## HfOS (R-3m)
r2SCAN results
volume: 17.3 Å³/atom